Simulation summary

formula & theory & remark & result \\
\hline
chalcopyrite-type ZnSnSb$_{2}$ (110) deposited on tetragonal CdZnTe$_{2}$ (112) [zincblende (110)], lattice match 2 & HSE06 & not checked against measurements & valence offset (film less substrate) 0.77 eV; conduction offset (film less substrate) -0.41 eV \\
Cmcm ZrSi2(001) on P-3m1 SiTe2(01-11) & r2SCAN+rVV10 & - & work of separation 1.65 J/m²; shortest distance across 2.49 Å; contact potential -0.31 eV \\
CuZn (110)–Ta$_{2}$O$_{5}$ (100) (B-type pentoxide structure) interface & r2SCAN+rVV10 & this method failed a lab check: a work of adhesion's change between two substrates & work of separation 0.71 J/m²; work of adhesion (at most twice the metal's surface energy) 0.71 J/m²; contact angle 124 degrees \\
cubic HfPdSn (100) deposited on orthorhombic BaCeO$_{3}$ (010) & r2SCAN+rVV10 with HSE06 band edges & - & valence offset (film less substrate) 2.62 eV; conduction offset (film less substrate) -0.69 eV \\
Zn0.1875Mg0.8125S/ZnSe0.8125Te0.1875 on GaAs(001) & HSE06+SOC & - & electron barrier from the first layer into the second -0.350 eV; hole barrier from the first layer into the second -1.803 eV; computed first layer's gap 4.159 eV; computed second layer's gap 2.006 eV \\
fcc Co (100) contact to tetragonal AlInP$_{2}$ (001) [zincblende (100)] & r2SCAN+rVV10 with HSE06 band edges & this method failed a lab check: a barrier's change between two metals on one substrate & electron barrier 0.89 eV; hole barrier 1.30 eV \\
interface of InAs with In$_{0.5}$Al$_{0.5}$As$_{0.5625}$Sb$_{0.4375}$, (001) orientation, at the in-plane lattice constant of InAs & HSE06+SOC & - & electron barrier from the first layer into the second 0.837 eV; hole barrier from the first layer into the second -0.112 eV; computed first layer's gap 0.300 eV; computed second layer's gap 1.024 eV \\
Pt$_{3}$Be gate on a-HfO$_{2}$ & r2SCAN & a learned potential made the glass & work function of the parted electrode 4.905 eV; unrelaxed work of separation 1.995 J/m² \\
interface of LaScO$_{3}$ with BaTiO$_{3}$, (001) orientation, at the in-plane lattice constant of GdScO$_{3}$ & a dielectric-dependent hybrid+SOC & - & hole barrier from the first layer into the second -0.152 eV; computed first layer's gap 6.209 eV; computed second layer's gap 3.199 eV \\
Y$_{5}$Si$_{3}$–Si (001) interface, with segregated Al & r2SCAN with HSE06 band edges & this method failed its lab check & electron barrier 0.18 eV; hole barrier 0.94 eV \\
crystalline Mo$_{3}$NbN$_{4}$ gate on a-HfSiO$_{4}$ & r2SCAN with HSE06 band edges & a learned potential made the glass; doubtful & hole barrier 4.715 eV \\
Sb (0001)–Ga$_{2}$O$_{3}$ (01$\bar{1}$2) (corundum structure) interface & r2SCAN+rVV10 & this method failed a lab check: a work of adhesion's change between two substrates & work of separation 0.51 J/m²; work of adhesion (at most twice the metal's surface energy) 0.51 J/m²; contact angle 46 degrees \\
I-4 ZnAl2Se4(100) on P63mc InN(10-10) & r2SCAN+rVV10 & - & work of separation 0.77 J/m²; shortest distance across 1.87 Å; interface dipole 1.16 eV \\
TiC–Si (001) interface & r2SCAN with HSE06 band edges & this method failed its lab check & electron barrier 0.24 eV; hole barrier 0.88 eV \\
zircon-type ZrSiO$_{4}$ (110) on top of monoclinic In$_{2}$Ge$_{2}$O$_{7}$ (110) & r2SCAN+rVV10 & - & work of separation 1.39 J/m²; shortest distance across 2.03 Å; interface dipole 0.64 eV \\
WTe$_{2}$/MoTeS van der Waals heterostructure & HSE06 with r2SCAN's spin-orbit shift & unreliable, as it has next to no gap & computed lower sheet's gap 1.490 eV; computed upper sheet's gap 1.139 eV \\